Formula; Theory; Minimum distance across the interface d_min [angstrom]; Interface dipole barrier [eV]
Cmcm TiSi2(010) on Fm-3m HfO2(110), fit 2; r2SCAN+rVV10; 2.09; 1.15
Sb2Te(0001)/InGaN2(010) [wurtzite (10-10)] interface; r2SCAN+rVV10; 2.17; -0.116